With rigid-ion Morse (force field), we obtain for the (100) surface of Rh2O3(II)-type Fe2O3 [Pbcn] (6.9 Å film) a γ$_{surf}$ of 3.4 J/m^2. Experimentally, Fe2O3 (haematite, R-3c) has a mean surface energy of 1.357 J/m² (surface free energy in vacuo).